{"formula": "TaK₃SeTe₃", "sg": "R3m, #160", "case": "point defect Ta_Te×, 32 atoms per supercell", "xc": "r²SCAN", "net spin magnetization integrated over the cell [Bohr magnetons]": 3, "maximum spin magnetic moment on a single atom [Bohr magnetons]": 1.303}
{"formula": "Zn₃Au₂", "sg": "P-3m1, #164", "case": "point defect Ni_Au, substituted fraction x = 1/18", "xc": "HSE06", "substitution energy E_sub [eV]": 0.40}
{"formula": "SnCuNb(010) slab", "sg": "Pnma, #62", "case": "5.8 Å thick film", "xc": "r²SCAN", "average nearest-neighbor distance [Å]": 2.548, "separation of the film's two opposite outermost atomic planes [Å]": 4.906, "minimum distance between any two atoms [Å]": 2.451}
{"formula": "Co3PtCu5", "sg": "Fmm2", "xc": "r²SCAN", "mean atomic volume [Å³ per atom]": 11.8}